First-principles data

DFT-r2SCAN run on tetragonal K2MgSb (P4/nmm, #129), face: (0 0 1) finished: E_surf of the energetically most favourable (001) termination = 0.10 J/m2